Calculated properties

Formula; Symmetry; System; Functional; Result; observed
Al₂CaGe₂; P3̄m1; -; DFT-r2SCAN; "lowest plasma frequency of any direction 0.56 eV; highest plasma frequency of any direction 1.03 eV; plasma frequency along a 1.03 eV; plasma frequency along b 1.03 eV; plasma frequency along c 0.56 eV; root-mean-square Fermi velocity 3.48 10⁵ m/s"; -
Dy2Ho2Ir3; R-3m; -; DFT-r2SCAN; "shear modulus 46 GPa; Young's modulus 122 GPa"; -
InZn₂Zr₂; P4/mbm; -; DFT-r2SCAN; "shear modulus 52 GPa; Young's modulus 136 GPa"; -
GaBi₇Ca₁₂Ge₁₂O₄₈; R3̄; -; r2SCANh; volume 13.3 Å³/atom; -
Ni3In6Pb; Pmmn; -; DFT-r2SCAN; volume 20.1 Å³/atom; -
ThWB4; Cmmm; (010) surface; r2SCAN+rVV10; work function 3.16 eV; -
Nb₂Y₅O₁₂; P1̄; -; DFT-r2SCAN; net moment 0.00 μB/atom; -
epsilon-TiO; -; -; DFT-r2SCAN; "density 5.17 g/cm³; energy above competing phases -70 meV/atom; cohesive energy 6.55 eV/atom; states at Fermi level 0.09 per eV per atom"; TiO (phase not stated): density 4.93 g/cm³, cohesive energy 1238.8 kJ/mol, or 6.4197 eV per atom (atomisation enthalpy at 298 K)
Be15InSi16As32; I-4; -; DFT-r2SCAN; calculated band gap 0.00 eV; -
NiSr₂TeO₆; P2₁/c; -; r2SCAN+U; energy of formation -2.23 eV/atom; -
SnSbTe₃; P2₁/m; -; r2SCAN+rVV10; energy of the cheapest swap of two unlike atoms -0.04 eV; -
Zr3NbO; Pm-3m; -; DFT-r2SCAN; "shear modulus 63 GPa; Young's modulus 166 GPa"; -
CdBa₁₅O₄F₂₄; Cm; (201) facet; DFT-r2SCAN; surface energy 0.38 J/m2; -
V3Te2; I4/mmm; -; DFT-r2SCAN; energy of formation -0.26 eV/atom; -
TaAlO₃; C2/m; -; a calculation of effective masses (r2SCAN on HSE06's structure, without spin-orbit coupling); "distance from the electrons' edge to the other spin's 0.00 eV; electrons' distance to the next band at their edge 0.62 eV; holes' least distance to the next band, among the states near their edge 1.10 eV; hole mass in the lightest direction 0.60 mₑ; hole mass in the heaviest direction 16.89 mₑ; distance from the holes' edge to the other spin's 0.00 eV"; -
GdYO2; P63/mmc; -; DFT-r2SCAN; "largest atomic moment 6.91 μB; magnetisation 0.00 T; size of the spin polarisation at Fermi level 0.00 %; lead of parallel spins over the best other order -37 meV per magnetic atom"; -